Simulation summary

Crystal & Space group & System & Theory & Result \\
\hline
MgPtF$_6$ & #148 & - & DFT (r2SCAN) & D$_{calc}$ 5.65 g/cm³; energy above the convex hull of competing phases -85 meV/atom; cohesive energy per atom 4.01 eV per atom \\
CuMg$_2$AlTe$_4$ & #121 & wavelength: 355, thickness: 2000, diameter: 80, bias: 5, gap: HSE06, bands: semilocal & a photodiode's simulation (drift-diffusion, with HSE06's gap and AMSET on r2SCAN's bands) & bandwidth (BW) as a photodiode 11.49 GHz; QE (λ = 355 nm) 100 %; bandwidth-efficiency product 11.49 GHz; saturation photocurrent density 687.1 A/cm² \\
Li$_2$VHO$_2$ & #164 & - & DFT (r2SCAN) & maximum local moment m$_{max}$ 1.40 μ_B; magnetisation μ$_{0M}$ 0.00 T; energy gain of the FM state over the most stable alternative spin configuration -78 meV per magnetic atom \\
Cd$_2$In$_4$Sn$_2$AsP$_7$ & #8 & temperature: 300 & Boltzmann equation in the hybrid HSE06 & direction-averaged lattice thermal conductivity κ$_{lat}$ at 300 K from the HSE06 phonon BTE 25.08 W m⁻¹ K⁻¹; lattice contribution to the thermal conductivity at 300 K, minimized over direction (Boltzmann equation, HSE06 hybrid functional) 24.27 W m⁻¹ K⁻¹; lattice thermal conductivity anisotropy ratio κ$_{max}$/κ$_{min}$ at 300 K (BTE, HSE06) 1.10; mean frequency-normalised phonon linewidth at 300 K from HSE06 Boltzmann transport 0.49 %; relative weight of the Wigner coherence term in κ$_{lat}$ at 300 K (BTE with the HSE06 hybrid functional) 0.35 % \\
PtSn$_2$O$_6$ & #136 & - & DFT (r2SCAN) & ΔH$_f$ -1.44 eV per atom \\
CoRuP2 & Pmn21 & - & Meep, on r2SCAN & wire grid polarizer contrast ratio at 193 nm 25.6 dB; 193 nm transmittance as a wire-grid polarizer 34 % \\
CrAlB & #63 & spin-orbit: if heavy & DFT (r2SCAN) & electron-phonon resistivity at 300 K along the direction of highest conductivity 17.11 uOhm cm; ratio of the resistivity along the least conductive direction to that along the most conductive 6.01; phonon contribution to the resistivity at 77 K from Ziman's formula with the r2SCAN functional and any spin-orbit coupling (SOC) correction 1.49 uOhm cm; r2SCAN phonon-limited temperature coefficient of resistivity α at 300 K with any correction for spin-orbit coupling 0.481 % per K; Drude relaxation time at 300 K (r2SCAN, with any spin-orbit correction) 45.5 fs; bare plasma frequency from the r2SCAN functional, after any correction for spin-orbit effects 1.91 eV \\
K$_2$Li$_2$Ba$_4$Ag$_4$Po$_3$Te$_9$ & #25 & wavelength: 633, thickness: 10 & DFT (r2SCAN) & color coordinate a* 34; yellowness (b*) -3; C* 34; solar absorptance α$_s$ (flat surface) 52 %; visible light transmittance of a film 10 nm thick 88 %; bandwidth of hyperbolic dispersion 1.71 eV \\
Sn$_2$SbTe$_2$ & #160 & - & r2SCAN+rVV10 & volume per atom 31.9 Å3/atom \\
K$_2$OsO$_4$ & #55 & - & hybrid DFT (HSE06) & calculated band gap 1.87 eV \\
Cs2Te3 & Immm & - & hybrid DFT (HSE06) & ΔH$_f$ -0.83 eV per atom \\
NaSH & #129 & - & HSE06 with spin-orbit coupling where it matters, averaged at 300 K, over all directions & average effective mass of holes with the HSE06 hybrid functional 1.56 m₀ \\